DFT results

| Compound | Space group | Case | Method | Result |
|---|---|---|---|---|
| SiC | P63mc | interstitial H at the Si core of the basal 90° Shockley partial, 4H polytype, Burgers vector 1/3⟨1-100⟩, line along ⟨11-20⟩, glide plane (0001), core structure: glide set, with the double-period reconstruction, one defect per 12.3 Å of line | DFT-r2SCAN | nearest-neighbor distance of H at the dislocation core, charge state +1 1.49 Å; Löwdin charge on H at the dislocation core in charge state +1 -0.13 e; core-centre distance of the minimum-energy site, charge +1 1.3 Å; ΔV/V (Voronoi) of its most favorable site in the clean core (q = +1) 3.5 % |
| Fe | Im3̄m | H_i at the pure edge dislocation, b = (1/2)⟨111⟩,, slip vector 1/2⟨111⟩ on (110), line sense along ⟨112⟩, one defect per 7.0 Å of dislocation length | RPBE | dNN(H) in the bulk 1.67 Å; q_Löwdin(H), bulk -0.26 e |